First-principles data

According to rSCAN, NiSi (Pmmn) (remark: doubtful: it includes the strain energy of another functional's geometry) has a formation enthalpy of -0.39 eV atom⁻¹. When NiSi (Pnma) is measured, the formation enthalpy is -20.5 kcal/mol (298 K).

At the LDA level, Sn4SSe2Te (Pmmm) shows a formation enthalpy of -0.36 eV atom⁻¹.

At the PBE level, Cd2Zn2Sn3GeO12 (R3) shows a formation enthalpy of -1.32 eV atom⁻¹.

According to PBE+D3, Hg2PBr (R3m) (remark: doubtful: it includes the strain energy of another functional's geometry) has a formation enthalpy of -0.14 eV atom⁻¹.

At the rev-vdW-DF2 level, a sheet of orthorhombic PdS2 (1L) shows a formation enthalpy of -0.25 eV atom⁻¹.

At the SevenNet-0+D3(BJ) (machine-learned potential) level, TaNbAs2O10 (Pmc2_1) shows a formation enthalpy of -1.96 eV atom⁻¹.

At the r²SCAN+D3(BJ) level, K8Sb5P (Cm) (remark: doubtful: it includes the strain energy of another functional's geometry) shows a formation enthalpy of -0.54 eV atom⁻¹.

At the r²SCAN level, Cd5S4Se (R3m) (remark: doubtful: it includes the strain energy of another functional's geometry) shows a formation enthalpy of -0.78 eV atom⁻¹.

At the r²SCAN+rVV10 level, InTe (P6_3/mmc) (remark: doubtful: it includes the strain energy of another functional's geometry) shows a formation enthalpy of -0.43 eV atom⁻¹. As measured, InTe (I4/mcm) has a formation enthalpy of -17.2 kcal/mol (298 K).

At the LDA level, Hf2Se3Te (P-3m1) (remark: doubtful: it includes the strain energy of another functional's geometry) shows a formation enthalpy of -1.19 eV atom⁻¹.

At the PBE level, Sn3S4Se2 (C2/m) (remark: doubtful: it includes the strain energy of another functional's geometry) shows a formation enthalpy of -0.33 eV atom⁻¹.

At the PET-OMAD-S (machine-learned potential) level, Ge2Si3 (C2/m) shows a formation enthalpy of 0.01 eV atom⁻¹.

According to PBEsol, a sheet of Al3In2GaTe3Se3 has a formation enthalpy of -0.44 eV atom⁻¹.

At the PBE level, Al6AsPN4 (Cm) shows a formation enthalpy of -0.96 eV atom⁻¹.

According to PBE, InAu2BiSb2 (R3m) has a formation enthalpy of -0.05 eV atom⁻¹.

According to MACE-MPA-0+D3(BJ) (machine-learned potential), a sheet of In2GaSe2S (Cm) (1L) has a formation enthalpy of -0.49 eV atom⁻¹.

At the PET-OMAD-S (machine-learned potential) level, cubic K2AgSbCl6 shows a formation enthalpy of -1.24 eV atom⁻¹.

At the PBE level, 3C-SiC (F-43m) shows a formation enthalpy of -0.28 eV atom⁻¹. Experiment gives SiC (F-43m) a formation enthalpy of -65.3 kJ/mol (cubic, beta, 298.15 K).

According to MACE-MPA-0 (machine-learned potential), Ba2TiSnO6 (P4mm) has a formation enthalpy of -2.78 eV atom⁻¹.

According to PBEsol, KNaTaNbO6 (F-43m) has a formation enthalpy of -2.65 eV atom⁻¹.

At the PBE level, TiTaSi4 (Amm2) shows a formation enthalpy of -0.42 eV atom⁻¹.

According to PBEsol, Hf2NbN3 (Immm) has a formation enthalpy of -1.75 eV atom⁻¹.

According to optB86b-vdW, LiZnPTe3Se (P1) (remark: doubtful: it includes the strain energy of another functional's geometry) has a formation enthalpy of -0.26 eV atom⁻¹.

At the rev-vdW-DF2 level, Mo2S3Se (C2/m) (remark: doubtful: it includes the strain energy of another functional's geometry) shows a formation enthalpy of -0.94 eV atom⁻¹.